PBEsol predicts that diffusion of the interstitial C along the coincidence interface of NiAl(110) with O-terminated α-quartz SiO2(0001) (matched at 15:8 surface cells, rotated by 30°, SiO2 strained by 2.9% and 0.8%) (remark: the same calculation in r2SCAN missed its lab check; an idealized interface; some host atoms leave their sites in the lowest form) has a ΔE_seg (reference: same defect in bulk NiAl, negative = segregation favored) of -2.10 eV.